Calculated properties

| Formula | Theory | Remark | Result | experiment |
|---|---|---|---|---|
| Fm-3m Be2C(111)/F-43m GaAs(111)B stack | r²SCAN+rVV10 with HSE06 band edges | - | valence band offset of Be2C with respect to GaAs 0.283 eV; conduction band offset of Be2C with respect to GaAs 0.886 eV | - |
| R-3 BaSnF6(10-10)/Immm Rb2PtS2(001) stack | r²SCAN+rVV10 with HSE06 band edges | - | valence band offset of BaSnF6 with respect to Rb2PtS2 -7.08 eV; conduction band offset of BaSnF6 with respect to Rb2PtS2 -1.74 eV | - |
| P6_3/mmc InGaO3(10-12)/P-3m1 ZrSe2(0001) stack, fit 2 | r²SCAN+rVV10 with HSE06 band edges | - | valence band offset of InGaO3 with respect to ZrSe2 -3.07 eV; conduction band offset of InGaO3 with respect to ZrSe2 -0.622 eV | - |
| Pmc2_1 ScAlN2(010) [wurtzite (10-10)]/Pnma Mg2SiO4(010) stack, fit 2 | r²SCAN+rVV10 with HSE06 band edges | - | valence band offset of ScAlN2 with respect to Mg2SiO4 2.97 eV; conduction band offset of ScAlN2 with respect to Mg2SiO4 0.399 eV | - |
| P4_2/nmc HfO2(001)/I-42m NiSi3P4(102) stack, fit 2 | r²SCAN+rVV10 with HSE06 band edges | - | valence band offset of HfO2 with respect to NiSi3P4 -3.96 eV; conduction band offset of HfO2 with respect to NiSi3P4 1.43 eV | - |
| Cmcm BaPdS2(110)/P6_3/mmc WS2(0001) stack | r²SCAN+rVV10 with HSE06 band edges | - | valence band offset of BaPdS2 with respect to WS2 0.560 eV; conduction band offset of BaPdS2 with respect to WS2 0.259 eV | - |
| Cmcm CsCuO(100)/P4/nmm NaMgAs(001) stack | r²SCAN+rVV10 with HSE06 band edges | - | valence band offset of CsCuO with respect to NaMgAs -0.748 eV; conduction band offset of CsCuO with respect to NaMgAs -0.317 eV | - |
| R-3m B6O(01-12) on F-43m BeSe(110) | r²SCAN+rVV10 with HSE06 band edges | - | valence band offset of B6O with respect to BeSe 0.475 eV; conduction band offset of B6O with respect to BeSe -0.0570 eV | - |
| P4/nmm SnO(001) on P-3m1 MgBr2(0001) | r²SCAN+rVV10 with HSE06 band edges | - | valence band offset of SnO with respect to MgBr2 3.68 eV; conduction band offset of SnO with respect to MgBr2 -1.54 eV | - |
| Cmc2_1 BaMgF4(010)/Amm2 BaTiO3(010) stack | r²SCAN+rVV10 with HSE06 band edges | - | valence band offset of BaMgF4 with respect to BaTiO3 -3.46 eV; conduction band offset of BaMgF4 with respect to BaTiO3 2.49 eV | - |
| Pnma Sb2S3(100)/Fd-3m Si(100) stack | r²SCAN+rVV10 with HSE06 band edges | - | valence band offset of Sb2S3 with respect to Si -0.205 eV; conduction band offset of Sb2S3 with respect to Si 0.464 eV | - |
| P6_3mc MgTe(11-20)/P6_3mc ZnO(11-20) stack | r²SCAN+rVV10 with HSE06 band edges | - | valence band offset of MgTe with respect to ZnO 1.58 eV; conduction band offset of MgTe with respect to ZnO 2.17 eV | - |
| Pnnm RuSb2(010) on I4/mmm Bi2O2Se(103), fit 3 | r²SCAN+rVV10 with HSE06 band edges | - | valence band offset of RuSb2 with respect to Bi2O2Se 0.440 eV; conduction band offset of RuSb2 with respect to Bi2O2Se 0.0130 eV | - |
| P4mm BaTiO3(100)/P4/nmm LaOF(001) stack, fit 4 | r²SCAN+rVV10 with HSE06 band edges | - | valence band offset of BaTiO3 with respect to LaOF 0.260 eV; conduction band offset of BaTiO3 with respect to LaOF -2.85 eV | - |
| P21/c SrBiO3(010) on F-43m BAs(110) | r²SCAN+rVV10 with HSE06 band edges | - | valence band offset of SrBiO3 with respect to BAs -0.525 eV; conduction band offset of SrBiO3 with respect to BAs -1.19 eV | - |
| P4/nmm SnO(001)/P4_32_12 Cu2S(101) stack | r²SCAN+rVV10 with HSE06 band edges | - | valence band offset of SnO with respect to Cu2S 0.0736 eV; conduction band offset of SnO with respect to Cu2S -1.00 eV | - |
| Pnnm OsP2(001) on I-42d CuGaS2(101) | r²SCAN+rVV10 with HSE06 band edges | - | valence band offset of OsP2 with respect to CuGaS2 0.503 eV; conduction band offset of OsP2 with respect to CuGaS2 -0.304 eV | - |
| F-43m InAs(111)A/Fm-3m PbF2(111) stack, fit 3 | r²SCAN+rVV10 with HSE06 band edges | - | valence band offset of InAs with respect to PbF2 3.62 eV; conduction band offset of InAs with respect to PbF2 -1.51 eV | - |
| R-3m TlErS2(0001)/P-3m1 Ge2As2Te5(0001) stack | r²SCAN+rVV10 with HSE06 band edges | 4f levels left out | valence band offset of TlErS2 with respect to Ge2As2Te5 0.260 eV; conduction band offset of TlErS2 with respect to Ge2As2Te5 1.62 eV | - |
| P2_1/c SrNb2O6(010)/F-43m AlAs(110) stack | r²SCAN+rVV10 with HSE06 band edges | - | valence band offset of SrNb2O6 with respect to AlAs -2.65 eV; conduction band offset of SrNb2O6 with respect to AlAs -0.116 eV | - |
| F-43m GaN(100) on Fm-3m MgO(100) | r²SCAN+rVV10 with HSE06 band edges | - | valence band offset of GaN with respect to MgO 1.67 eV; conduction band offset of GaN with respect to MgO -2.02 eV | the interface of GaN with MgO: valence band offset 1.1 eV (GaN's edge is the higher, plasma-enhanced MBE film, XPS), conduction band offset 3.2 eV (MgO's edge is the higher, MBE film, XPS) |
| Immm Li2PdO2(001)/Fm-3m BaTe(100) stack | r²SCAN+rVV10 with HSE06 band edges | - | valence band offset of Li2PdO2 with respect to BaTe -1.17 eV; conduction band offset of Li2PdO2 with respect to BaTe 0.0315 eV | - |
| R-3m Th3N4(0001) on Pnma TlF3(101) | r²SCAN+rVV10 with HSE06 band edges | - | valence band offset of Th3N4 with respect to TlF3 3.90 eV; conduction band offset of Th3N4 with respect to TlF3 2.90 eV | - |
| I-42d CdSnAs2(100) on Fd-3m CoCr2O4(100) | r²SCAN+rVV10 with HSE06 band edges | - | valence band offset of CdSnAs2 with respect to CoCr2O4 1.63 eV; conduction band offset of CdSnAs2 with respect to CoCr2O4 -2.03 eV | - |